the reaction CH2C(C)CH2* → CH2C(C)CH* + H* on Ru(10-15) | rev-vdW-DF2 (remark: this method missed its lab check) | activation barrier relative to the adsorbed reactant 1.20 eV
CH3CH2CH3* → CH3CH2CH2* + H* on Rh(211) | r²SCAN+rVV10//rev-vdW-DF2 (remark: the same calculation in rev-vdW-DF2 missed its lab check; the slab's lower magnetic state isn't used) | activation barrier relative to the adsorbed reactant 0.53 eV | transition-state energy referenced to the vapor-phase reactant -0.23 eV